Computed values

Within MS1, orthorhombic HfZr3C2N2 [Pmmm] is found to have a calculated E_gap of 0.00 eV.